At the PBE level, the (10-10) surface of AgAu [R-3m] (4.2 Å film) shows an average nearest-neighbor distance ⟨d<sub>NN</sub>⟩ of 2.837 Å, a film thickness (nucleus to nucleus) of 2.521 Å and a shortest interatomic contact of 2.828 Å.